Crystal & System & Functional & Remark & Result \\
\hline
Cd/1H-MoSe$_2$ monolayer with one upper-face Se monovacancy (one Cd atom, no substrate) & adsorption site on approach from below & r2SCAN+rVV10 & this method missed its lab check & height above the mid-plane of the sheet -4.53 Å \\
one C atom interacting with a free-standing 1H-WSe$_2$ monolayer containing one V_Se on its top face & where it lands from below & r2SCAN+rVV10 & bonds of the sheet break open & height above the sheet's mid-plane -1.42 Å; net Bader charge of carbon -0.73 e; magnetic moment in the PAW sphere of C 0.00 μB; shortest distance between the guest C and the Se atoms of the sheet 1.94 Å; shortest distance between the guest C and the W atoms of the sheet 2.00 Å; maximum displacement magnitude u$_{max}$ among sheet atoms 0.73 Å \\
one niobium atom on an unsupported 1T-phase TiS$_2$ monolayer with one sulfur vacancy on the upper side & at the saddle point for penetration through the sheet & r2SCAN+rVV10 & - & height above the mid-plane of the sheet -1.32 Å; net Bader charge of Nb 1.25 e; m$_{Hirshfeld}$(Nb) 0.08 μB; N↑ − N↓ 3 μB; shortest Nb–S distance d$_{min}$ 2.25 Å; shortest Nb–Ti distance d$_{min}$ 2.66 Å \\
Bi adatom on free-standing 1L 1H-WS$_2$ with one top-face S atom exchanged for O & adsorption site on approach from below & r2SCAN+rVV10 & this method missed its lab check & height above the mid-plane of the sheet -4.74 Å \\
Cs adatom on free-standing 1L 1H-MoTe$_2$ with one top-face Te atom exchanged for O & adsorption site on approach from below & r2SCAN+rVV10 & this method missed its lab check & height above the mid-plane of the sheet -4.87 Å \\
one Cl atom on free-standing monolayer 1H-WS2 with one S vacancy in the upper face & at the transition state for passing through & r2SCAN+rVV10 & bonds of the sheet break open & height above the sheet's mid-plane -1.49 Å; net Bader charge of chlorine -0.51 e; magnetic moment in the PAW sphere of Cl 0.02 μB; shortest distance between the guest Cl and the W atoms of the sheet 2.33 Å; maximum displacement magnitude u$_{max}$ among sheet atoms 1.71 Å; distortion energy of the sheet 6.95 eV \\